DFT results

[DFT-LDA] AlInS3 in R3m: formation energy = -0.88 eV atom⁻¹
[PET-OMat-S (machine-learned potential)] Lu2Ni2Zn in Immm, uniaxial strain ε = -4.5% along [100]: energy relative to the unstrained structure = 8.385 meV atom⁻¹, σ (uniaxial, tension positive) = -2.899 GPa
[r²SCAN] Y2Mn3CoGa4 in P-4m2 (remark: not the ground state): electronic DOS in a window of about ±0.2 eV centered on the Fermi energy = 0.575 states/eV per atom, spin polarization near EF = -3.57 %, largest atomic spin magnetic moment = 3.816 μB
[rVV10] B4CCl6O in R3m (remark: doubtful: two programs disagree under rVV10): me* = 2.14 m₀
[GGA-PBEsol] CsNbS2 in P-6m2: lowest optical phonon frequency at Γ (imaginary shown as negative) = 73.80 1/cm
[r2SCAN+rVV10] H8N2Pb4S2 in C2/c: V/N = 16.1 Å³ per atom
[r²SCAN] N4NbTiV2 in P4/mmm (remark: doubtful: a missing or small moment may come from starting with too little spin, or none): electronic DOS in a window of about ±0.2 eV centered on the Fermi energy = 0.709 states/eV per atom
[rVV10] IrO10Si4 in P4/ncc: formation energy = -2.32 eV atom⁻¹
[GGA-PBEsol] AlSr2Zn3 in P-6m2, (11-20) in-plane biaxial strain of +2%, no out-of-plane cell relaxation: electronic DOS in a window of about ±0.2 eV centered on the Fermi energy = 0.653 states/eV per atom, average in-plane stress (tensile positive) = 1.748 GPa
[HSE06+D3(BJ)] C6H8N2O2 in P2_1/c, under an applied pressure of 1.5 GPa: calculated min. direct gap = 3.271 eV
[GGA-PBEsol] La2ScFeO6 in P-6m2: formation energy = -2.64 eV atom⁻¹
[GGA-PBEsol] Y3Co7Pd2 in R-3m: V/N = 14.7 Å³ per atom